Calculated properties

formula  space group  functional  result  expt.
Zn8OsTa7O28  No. 1  r2SCAN meta-GGA  crystallographic density Dx 7.40 g/cc; decomposition energy ΔEd (compound minus competing phases) 12 meV atom⁻¹; cohesive energy Ec 5.94 eV/atom  -
Sr8Ca18HgO27  No. 166  r2SCAN meta-GGA  crystallographic density Dx 4.28 g/cc; decomposition energy ΔEd (compound minus competing phases) 34 meV atom⁻¹; cohesive energy Ec 5.41 eV/atom  -
Ac2RuO6  No. 14  r2SCAN meta-GGA  crystallographic density Dx 7.68 g/cc; decomposition energy ΔEd (compound minus competing phases) 17 meV atom⁻¹; cohesive energy Ec 5.92 eV/atom  -
Ca3PdV4(PO4)8  C2/m  r²SCAN+U  crystallographic density Dx 3.50 g/cc; decomposition energy ΔEd (compound minus competing phases) 18 meV atom⁻¹  -
ZrNi2B2  I4/mmm  r2SCAN meta-GGA  crystallographic density Dx 7.43 g/cc; decomposition energy ΔEd (compound minus competing phases) 29 meV atom⁻¹; cohesive energy Ec 6.14 eV/atom; electronic DOS g(EF) 0.55 per eV per atom  -
Pb2HgO2I2  No. 12  optB86b-vdW  crystallographic density Dx 8.28 g/cc; decomposition energy ΔEd (compound minus competing phases) -42 meV atom⁻¹  -
Mg7CrTa16O48  No. 69  DFT (PBEsol)  crystallographic density Dx 7.88 g/cc; decomposition energy ΔEd (compound minus competing phases) 11 meV atom⁻¹; electronic DOS g(EF) 0.13 per eV per atom  -
CaTh31  No. 221  r2SCAN meta-GGA  crystallographic density Dx 11.62 g/cc; decomposition energy ΔEd (compound minus competing phases) 30 meV atom⁻¹; cohesive energy Ec 5.77 eV/atom; electronic DOS g(EF) 1.22 per eV per atom  -
ZnAlPS  No. 160  r2SCAN meta-GGA  crystallographic density Dx 3.22 g/cc; decomposition energy ΔEd (compound minus competing phases) -10 meV atom⁻¹; cohesive energy Ec 3.72 eV/atom  -
ScTaN2  R-3m  r2SCAN meta-GGA  crystallographic density Dx 9.75 g/cc; decomposition energy ΔEd (compound minus competing phases) 149 meV atom⁻¹; cohesive energy Ec 7.09 eV/atom; electronic DOS g(EF) 0.31 per eV per atom  -
Ta2PdSe4S2  No. 12  r²SCAN+rVV10  crystallographic density Dx 7.37 g/cc; decomposition energy ΔEd (compound minus competing phases) 6 meV atom⁻¹; cohesive energy Ec 5.08 eV/atom; electronic DOS g(EF) 0.16 per eV per atom  -
SrGeO2  No. 59  r²SCAN+rVV10  crystallographic density Dx 4.19 g/cc; decomposition energy ΔEd (compound minus competing phases) 178 meV atom⁻¹; cohesive energy Ec 5.20 eV/atom  -
half-Heusler TiRhSn  -  r2SCAN meta-GGA  crystallographic density Dx 7.69 g/cc; electronic DOS g(EF) 0.87 per eV per atom  -
tetragonal Cu3SnS4  -  r²SCAN+rVV10  crystallographic density Dx 4.79 g/cc; cohesive energy Ec 3.96 eV/atom; electronic DOS g(EF) 0.466 per eV per atom  density = 4.56 g/cm³ (kuramite, calculated from cell, X-ray)
Hf3NiSi3  No. 12  r2SCAN meta-GGA  crystallographic density Dx 10.13 g/cc; decomposition energy ΔEd (compound minus competing phases) -3 meV atom⁻¹; cohesive energy Ec 6.28 eV/atom; electronic DOS g(EF) 0.37 per eV per atom  -
Sc3In  No. 221  r2SCAN meta-GGA  crystallographic density Dx 4.48 g/cc; decomposition energy ΔEd (compound minus competing phases) 17 meV atom⁻¹; cohesive energy Ec 3.98 eV/atom; electronic DOS g(EF) 0.60 per eV per atom  Sc3In (hexagonal, P63/mmc): density = 4.38 g/cm³
CaSn2O4  No. 74  r2SCAN meta-GGA  crystallographic density Dx 5.27 g/cc; decomposition energy ΔEd (compound minus competing phases) 119 meV atom⁻¹; cohesive energy Ec 4.92 eV/atom  -
Co5Al6  No. 71  DFT (PBEsol)  crystallographic density Dx 5.69 g/cc; decomposition energy ΔEd (compound minus competing phases) 34 meV atom⁻¹; electronic DOS g(EF) 0.44 per eV per atom  -
Ni3Zn  I4/mmm  r2SCAN meta-GGA  crystallographic density Dx 9.04 g/cc; decomposition energy ΔEd (compound minus competing phases) 20 meV atom⁻¹; electronic DOS g(EF) 0.77 per eV per atom  -
Sr5Nb3O12F  No. 176  r²SCAN+rVV10  crystallographic density Dx 4.48 g/cc; decomposition energy ΔEd (compound minus competing phases) 70 meV atom⁻¹; cohesive energy Ec 6.36 eV/atom  -
LiNi2Cu3  No. 51  r²SCAN+rVV10  crystallographic density Dx 7.85 g/cc; decomposition energy ΔEd (compound minus competing phases) 42 meV atom⁻¹; cohesive energy Ec 3.93 eV/atom; electronic DOS g(EF) 0.62 per eV per atom  -
NaLa12Ag3Ge4S28  P3  r²SCANh  crystallographic density Dx 4.78 g/cc; decomposition energy ΔEd (compound minus competing phases) 10 meV atom⁻¹  -
Zr4RhGa  I422  r2SCAN meta-GGA  crystallographic density Dx 7.47 g/cc; decomposition energy ΔEd (compound minus competing phases) 12 meV atom⁻¹; cohesive energy Ec 5.72 eV/atom; electronic DOS g(EF) 0.69 per eV per atom  -
Ba8Ni7SnF32  No. 1  r²SCAN+U  crystallographic density Dx 5.15 g/cc; decomposition energy ΔEd (compound minus competing phases) 24 meV atom⁻¹  -
BSe  R-3m  r²SCAN+D4  crystallographic density Dx 4.57 g/cc; decomposition energy ΔEd (compound minus competing phases) 12 meV atom⁻¹  -
Ta2WB2  No. 127  r2SCAN meta-GGA  crystallographic density Dx 15.49 g/cc; cohesive energy Ec 7.98 eV/atom; electronic DOS g(EF) 0.188 per eV per atom  -
GeVO4  No. 109  r²SCAN+U  crystallographic density Dx 5.43 g/cc; decomposition energy ΔEd (compound minus competing phases) -1 meV atom⁻¹  -
ScRuSn  No. 139  r2SCAN meta-GGA  crystallographic density Dx 7.19 g/cc; decomposition energy ΔEd (compound minus competing phases) -69 meV atom⁻¹; cohesive energy Ec 5.16 eV/atom; electronic DOS g(EF) 0.26 per eV per atom  -
Ca2Pt2Sb  C2/c  r2SCAN meta-GGA  crystallographic density Dx 8.82 g/cc; decomposition energy ΔEd (compound minus competing phases) 22 meV atom⁻¹; cohesive energy Ec 4.69 eV/atom; electronic DOS g(EF) 0.39 per eV per atom  -
CaHg3Te4  No. 215  r²SCAN+rVV10  crystallographic density Dx 6.47 g/cc; decomposition energy ΔEd (compound minus competing phases) 127 meV atom⁻¹; cohesive energy Ec 2.28 eV/atom  -
monoclinic ferric arsenate  No. 14  r²SCAN+rVV10  crystallographic density Dx 4.38 g/cc; decomposition energy ΔEd (compound minus competing phases) 29 meV atom⁻¹; cohesive energy Ec 4.70 eV/atom  density = 4.32 g/cm³ (monoclinic, single crystal, specific gravity)
Nb2Cr4Si5  Ibam  r2SCAN meta-GGA  crystallographic density Dx 6.15 g/cc; decomposition energy ΔEd (compound minus competing phases) -14 meV atom⁻¹; cohesive energy Ec 4.97 eV/atom; electronic DOS g(EF) 0.53 per eV per atom  -